Computed values

At the transition-state theory on optB88-vdW//r2SCAN+rVV10 level, the reaction SiH2(NEt2)2 → C8H21N2Si* + H* (by C-H scission; SiH2(NEt2)2 = bis(diethylamino)silane) at a full inhibitor layer of (dimethylamino)trimethylsilane (bound by SiMe3(NMe2) → SiC5H14N* + ½ H2; 1.9 per nm²) on clean Ru(0001) (1.57 nm² supercell, gas pressure 10 Pa) (remark: not checked against measurements; an unconfirmed saddle; assumes that the H is carried off; the inhibitors move aside, over an unknown barrier; with estimated vibrations) shows a log10 of the net rate per site in s⁻¹, ignoring competing reactions (150 °C) of -4.4, a log10 of the net rate per site in s⁻¹, ignoring competing reactions (250 °C) of -4.2 and a log10 of the net rate per site in s⁻¹, ignoring competing reactions (350 °C) of -4.1. According to PBEsol on HSE06 geometries, Ti on Si's site in diamond cubic Si in Fd-3m (charge -1, spin 1/2, about D2d symmetry, nucleus: Si with 4 Si at 2.34 to 2.36 Å, 3.87 Å from the atom with the most spin, mean of 4 alike) (remark: sensitive to the k-mesh; the isotropic part lacks core polarization) has an isotropic ²⁹Si hyperfine coupling a of 0.11 MHz and an axial ²⁹Si hyperfine coupling b (A∥ = a + 2b) of -0.07 MHz. At the PBEsol level, B19 PtMo (remark: not checked against measurements) shows an electron-phonon coupling constant λ of 0.516, a transport electron-phonon coupling constant λ_tr (along a) of 0.508, a transport electron-phonon coupling constant λ_tr (along b) of 0.611, a transport electron-phonon coupling constant λ_tr (along c) of 0.503 and a logarithmic average phonon energy ω_log of 19.3 meV. At the ωB97M-V//ωB97X-D3(BJ) level, gaseous CF3CHFCF3 (name: 1,1,1,2,3,3,3-heptafluoropropane) (remark: not checked against measurements) shows an adiabatic electron affinity (the anion is much stretched) of 0.15 eV and an anion vertical detachment energy (the anion is much stretched) of 3.29 eV. According to harmonic transition-state theory on rev-vdW-DF2, the reaction Ti(N(CH3)2)2(NH3)Cl2* → Ti(N(CH3)2)2(HCl)(NH2)Cl* on N/Ti-terminated TiN(100) (remark: this method missed its lab check on barriers; probably too high; no saddle, and the path may rise further) has a log10 of the forward rate constant in s⁻¹ (200 °C) of -16.1, a log10 of the forward rate constant in s⁻¹ (300 °C) of -10.7, a log10 of the forward rate constant in s⁻¹ (400 °C) of -6.9 and a log10 of the backward rate constant in s⁻¹ (300 °C) of 0.6. According to optB88-vdW//rev-vdW-DF2, splitting of RhH(PF₃)₃* into co-products RhH(PF₃)₂* and PF₃* on the (111) face of rhodium (remark: this method puts whole depositions too far uphill; a bond is so stretched that an adsorbate may be little more than its pieces; a ligand is bound by another atom than usual) has a reaction energy (each species adsorbed separately) of -0.60 eV. At the rev-vdW-DF2 level, solid Ir(C15H27Si)(C6H10) (C15H27Si has SMILES Cc1c(C)c([Si](C)(C)C(C)(C)C)[c-](C)c1C, C6H10 has SMILES C=C(C)C(=C)C) (molecular solid in P1̄, primitive cell of 2 formula units, assumed to pack like the corresponding rhodium compound) shows a density of 1.606 g/cm³. At the ωB97M-V//PBE0-D3(BJ) level, the gas-phase reaction RuCpCl(CO)2 → RuCl(CO)2 + Cp (remark: not checked against measurements) shows a bond dissociation enthalpy at 298 K of 345.4 kJ/mol, a Gibbs energy of reaction at 298 K and 1 bar of 280 kJ/mol, a Gibbs energy of reaction at 500 K and 1 bar of 236 kJ/mol and a Gibbs energy of reaction at 700 K and 1 bar of 192 kJ/mol. At the r2SCAN+rVV10 level, layered hexagonal (held flat) Al0.67Sc0.33N with La on 16.7% of the cation sites (stress-free, one quasi-random Al24Sc16La8N48 cell) shows a mean Bader charge of Al of 2.48 e, a mean Bader charge of Sc of 1.89 e, a mean Bader charge of La of 1.79 e and a mean Bader charge of N of -2.17 e. According to r2SCAN+rVV10, Mo(NtBu)2(NMe2)2 adsorbed on β-Si3N4(0001) with 6.0 F and 6.0 NH per nm² (0.67 intact molecules per nm²) (remark: not checked against measurements) has an adsorption energy (negative if bound) of -0.77 eV. According to r2SCAN+rVV10, GaN(0001), with OH on three in four of the top Ga atoms and H2O on the rest, after replacing 8.6 OH per nm² by F (1.05 nm² cell) (remark: the polar slab has an unscreened field; the starting surface has a lower form) has a mean Bader charge before the modification (surface Ga bonded to 1 F of the added atoms) of 1.74 e, a mean Bader charge after the modification (surface Ga bonded to 1 F of the added atoms) of 1.79 e, a mean length of the intact back bonds to N before the modification (surface Ga bonded to 1 F of the added atoms) of 1.941 Å and a mean length of the intact back bonds to N after the modification (surface Ga bonded to 1 F of the added atoms) of 1.942 Å. According to DD-PBE0, interstitial hydrogen in amorphous InGaZnO₄ quenched at 270 K/ps (168-atom model no. 6, EF = E_CBM, chemical potential from ½H₂) (remark: a learned potential made the glass; the activation energy is too high, to judge by measurements) has a lowest formation energy plus long-range migration barrier (charge +1) of 0.51 eV.